Simulation summary

Compound; Space group; Case; Functional; Remark; Result
hydrogen diffusion from below toward the Ru(10-11) surface; -; the most weakly bound atom of an adsorbed layer of 15.1 H atoms/nm² (10 per cell), with the others left on the surface, from its most stable site up to 2.15 Å deep to that on the surface, no tunneling; RPBE + harmonic transition-state theory on rescaled rev-vdW-DF2 geometries and vibrations; "not checked against measurements; the saddle leads to a state with another adatom moved"; "log₁₀(k/s⁻¹) at 200 °C 7.9; log₁₀(k/s⁻¹) at 300 °C 8.8; log₁₀(k/s⁻¹) at 400 °C 9.5"
gaseous GeH2Ph; -; name: dihydrido(phenyl)germanium; binary-encounter-Bethe (BEB) theory on G0W0 levels//ωB97X-D3(BJ); not checked against measurements; "50 eV total electron ionisation (EI) cross-section 18.1 Å²; 70 eV total electron ionisation (EI) cross-section 18.7 Å²; 100 eV total electron ionisation (EI) cross-section 17.8 Å²; 200 eV total electron ionisation (EI) cross-section 13.7 Å²; 500 eV total electron ionisation (EI) cross-section 7.82 Å²; 1000 eV total electron ionisation (EI) cross-section 4.70 Å²"
vapor-phase H2S addition to WOF4 producing W(OH)(SH)F4; -; -; ωB97X-D3(BJ); -; "atomic charge of W in the first reactant from Hirshfeld population analysis 1.01 e; length of the hydrogen–sulfur bond that reacts in the second reactant 1.34 Å; Mayer bond index for the H-S bond that reacts in the second reactant 0.99"
(10-10) face of GaN, capped with one F per top-layer Ga and one H per top-layer N, after adsorbing 6.1 HF per nm²; -; removal of one surface atom as GaF3(g), 0.99 nm² cell; RPBE//r2SCAN+rVV10; "not checked against measurements; a rebuilt layer, which a real surface needn't reach; an upper bound"; energy of removal at the most favourable site found, using surface ligands where any are needed 1.13 eV
amorphous In-Zn oxide (In:Zn = 1:5); -; "O atom (bonded to 1 In and 3 Zn; 3.32 Å from the defect) at an O vacancy holding two H (charge +2; as one H on metal and a hydroxyl; the missing O was bonded to 4 Zn; nearest metals Zn at 1.7 Å, Zn at 2.0 Å, Zn at 2.2 Å, Zn at 2.6 Å and In at 3.1 Å)"; r²SCAN; "such values missed their lab check; a learned potential made the glass; includes a lasting rearrangement of the glass"; "¹⁷O quadrupole coupling constant (C_Q) -2.69 MHz; electric field gradient asymmetry parameter 0.12"
reactant-side complex (gas-phase oxidative addition, RhCl(CO) + SiHCl3 → RhH(SiCl3)Cl(CO)); -; triplet; ωB97X-D3(BJ); -; "Si–H distance (bond broken in the reaction) 1.46 Å; Mayer bond order of the Si–H bond broken in the reaction 0.95; Rh-Si internuclear distance for the bond formed in going from reactants to products 3.19 Å; Mayer bond order of the Rh–Si bond formed in the reaction 0.04; Rh-H internuclear distance for the bond formed in going from reactants to products 3.75 Å; Mayer bond order of the Rh–H bond formed in the reaction 0.00"
vacancy-compensated Y-doped HfO2 in the antipolar Pbca structure, 6.25% Y on cation sites, 1.56% V_O on O sites; -; clamped to the polar phase's (111) plane at +3% biaxial strain, in its own lowest orientation, one quasi-random Hf30Y2O63 cell; r2SCAN+rVV10; -; "unit-cell volume per cation site 34.55 Å^3; mean biaxial stress (tension positive) 10.3 GPa"
amorphous multicomponent oxide with In, Ga and Zn cations in a mole ratio of 3:2:1; -; O atom (bonded to 2 In and 2 Ga at 1.84 to 2.39 Å), defect-free, quenched sample 5; r²SCAN; "such values missed their lab check; a learned potential made the glass"; "¹⁷O quadrupole coupling constant (C_Q) 3.57 MHz; electric field gradient asymmetry parameter 0.60"
SiH2I2* dissociation into SiHI2* and H* on Si-terminated Mo3Si(110) with 5.9 preadsorbed I atoms per nm²; -; 1.35 nm² cell; harmonic transition-state theory on rev-vdW-DF2; "this method missed its lab check on clean surfaces' barriers; the layer rearranges into a higher form than its reference, and a lower one may exist; any barrier to entering the layer is left out"; log₁₀ of the reaction probability per gas-surface collision at 300 °C, without blocking by the layer -9.6
zinc-blende GaAs; F-43m; Si on Ga's site next to interstitial H, in its lowest form at each charge; HSE; the pair may not be bound; "variation in defect formation energy with Fermi level at the top of the valence band, charge state +2, isotropic volume change of -1.5% 82 meV; variation in defect formation energy with Fermi level at the top of the valence band, charge state +2, isotropic volume change of +1.5% -78 meV; E_f(ε) − E_f(0) for charge state q = +2 with EF at the VBM, biaxial strain ε = -2% in the (001) plane, most favorable orientation 258 meV; E_f(ε) − E_f(0) for charge state q = +2 with EF at the VBM, biaxial strain ε = +2% in the (001) plane, most favorable orientation 119 meV; ΔE_form (-1% strain, uniaxial stress ∥ [110], q = +2, EF at VBM, most stable orientation) 135 meV; ΔE_form (+1% strain, uniaxial stress ∥ [110], q = +2, EF at VBM, most stable orientation) 9 meV"
an extra Ni atom in organosilicate glass (SiCOH) with CH2 as a quarter of its bridges; -; charge +1, mean over cells' lowest sites; r²SCAN; "this method missed its lab check; the glass is a bond-switching model"; minimum interatomic distance to Ni 1.86 Å
Mg3CdTe4; P-43m; Y on Cd's site, an ordered alloy, in the growth that favours it most, with chemical potentials relative to the elements of -2.67 eV for Y and 0 eV for Cd; r2SCAN+rVV10 with HSE06 band edges; not checked against measurements; "charge-state +1 formation energy (EF at the VB maximum) -0.40 eV; charge-state -1 formation energy (EF at the VB maximum) 5.28 eV; defect formation energy with EF halfway between the VBM and CBM 0.98 eV"